Computed values

At the hybrid DFT (HSE06) level, CaVSiO5 (C2/c) shows a heat of formation of -2.95 eV per atom. According to DFT (r2SCAN), Pd4Al3Si (R3, #146) has a net magnetic moment μ of 0.00 μ_B/atom. At the r²SCAN+U level, double perovskite Nd2CoMnO6 (remark: 4f moments left out) shows a net magnetic moment μ of 0.60 μ_B/atom. At the DFT (r2SCAN) level, LaPtO3 (Pbcm, #57) shows a calculated density of 8.47 g/cm³, an energy above the convex hull of competing phases of 54 meV per atom and an atomisation energy per atom of 5.81 eV per atom. At the DFT (r2SCAN) level, Cu2PtGa (P4/mmm) shows a volume of 13.1 A^3/atom. At the PET-MAD, on structures that it relaxed and DFT didn't level, the (131) surface plane of Zr6C5O (C2/m, #12) (remark: on (131), with the saddle 0.60 eV below the gas) shows a MLIP activation barrier Ea for H2O dissociation from the gas phase at MLIP-optimized geometries of 0.00 eV. According to DFT (r2SCAN), Y6C3I2 (C2/m) has a calculated density of 5.21 g/cm³, an energy above the convex hull of competing phases of 54 meV per atom, an atomisation energy per atom of 5.30 eV per atom and a density of states at the Fermi level of 0.43 per eV per atom. At the the study of adsorption in HSE06+D4 (starting from r²SCAN's structures) level, the (10-12) surface plane of Pr3P2Se (P-3m1, #164) shows a H* adsorption energy ΔE_ads (hybrid DFT, HSE06+D4) of 0.46 eV. According to r²SCAN+rVV10, ScGa(BO3)2 (R-3, #148) has a heat of formation of -2.86 eV per atom. According to DFT (r2SCAN), the (11-1) surface plane of Mg8Hg3RhS12 (P1, #1) has a surface energy per unit area of 0.55 J m-2. According to DFT (r2SCAN), AgPd3S4 (P42/m, #84) has a calculated density of 6.29 g/cm³, an energy above the convex hull of competing phases of 23 meV per atom, an atomisation energy per atom of 3.72 eV per atom and a density of states at the Fermi level of 0.27 per eV per atom. At the DFT (r2SCAN) level, the (101) surface plane of Ag2NiF4 (Pbam, #55) shows a surface energy per unit area of 0.57 J m-2. According to DFT (r2SCAN), Zn2InPN4 (Pmn21) has a net magnetic moment μ of 0.00 μ_B/atom. According to r²SCAN+rVV10, Li3CeBi2 (P-3m1, #164) has a calculated density of 6.72 g/cm³, an energy above the convex hull of competing phases of -36 meV per atom and an atomisation energy per atom of 3.21 eV per atom. According to r²SCAN+rVV10, Ti3Sn (Pm-3m, #221) has a degree of elongation of the equilibrium particle shape of 1, a particle flatness (Wulff model) of 1, a ⟨γ⟩_Wulff of 1.708 J m-2 and an energy of formation for a particle 5 nanometres in size of -0.069 eV per atom. At the DFT (PBEsol) level, Ti3Si4 (Cmcm, #63) shows a net magnetic moment μ of 0.00 μ_B/atom. According to r²SCANh, Y3Ni6Zn5 (Immm, #71) has a theoretical electronic band gap of 0.00 eV. According to DFT (r2SCAN), rock-salt ZrN (Fm-3m, #225) has a minimum plasma energy ħω_p over all directions of 8.93 eV, a max. eigenvalue of the ωp tensor of 8.93 eV, a plasma frequency ωp along a of 8.93 eV, a plasma frequency for light polarized along b of 8.93 eV, an intraband plasma frequency for c-axis polarisation of 8.93 eV and a Fermi velocity (RMS average) of 10.59 10⁵ m/s. At the DFT (r2SCAN) level, VCo2B4 (Immm) shows a degree of elongation of the equilibrium particle shape of 1.04, a particle flatness (Wulff model) of 1.01, a ⟨γ⟩_Wulff of 2.67 J m-2, an energy of formation for a particle 5 nanometres in size of -0.342 eV per atom and a Wulff shape sphericity Ψ of 0.90. At the r²SCAN+rVV10 level, Ca2BeAsP (C2/m, #12) shows a shear elastic modulus of 41 GPa and a Young's modulus E of 101 GPa. According to DFT (r2SCAN), Ti3Mo2Si3 (Amm2) (remark: the magnetic order is undecided) has a net magnetic moment μ of 0.05 μ_B/atom. According to hybrid DFT (HSE06), keutschite (AgCu2AsS4) has a theoretical electronic band gap of 1.20 eV. According to r²SCAN+rVV10, ZnBe2Te3 (Cc, #9) has a B0 of 58 GPa. At the hybrid DFT (HSE06) level, MgAl2Se2S2 (R-3m, #166) shows a theoretical electronic band gap of 3.30 eV. According to r²SCAN+rVV10, La12Ni6Pb (Im-3) has a volume of 27.8 A^3/atom. At the DFT (r2SCAN) level, the (001) surface plane of CaIr2GaGe (I4mm, #107) (remark: on the first side of (001), next to Ca, Ga and Ir) shows an Ea(N2(g) dissociative adsorption, r2SCAN) of 4.08 eV, a r2SCAN E_act for N2_ads dissociation of 4.33 eV, an energy of the N2 dissociation transition state with the r2SCAN functional of 4.078 eV and an E_ads(dissociated N2, adjacent fragments, r2SCAN) of 2.63 eV. According to r²SCAN+rVV10, Ca3Ga2N4 (C2/c, #15) has a B0 of 121 GPa. According to DFT (r2SCAN), the (10-10) surface plane of YZrNi8B2 (P6/mmm, #191) (treated as non-magnetic) has a surface energy per unit area of 2.26 J m-2. According to DFT (r2SCAN), Dy3Ni2B2N3 (I4/mmm) has a shear elastic modulus of 119 GPa and a Young's modulus E of 297 GPa. At the DFT (r2SCAN) level, the (112) surface plane of TaP (I41md, #109) shows a surface energy per unit area of 2.39 J m-2. According to r²SCANh, CuHg8Zn7O16 (P-1, #2) has a heat of formation of -0.90 eV per atom. At the DFT (r2SCAN) level, the (100) surface plane of KAg3Cu4Al8Te16 (I-4, #82) shows a surface energy per unit area of 0.41 J m-2.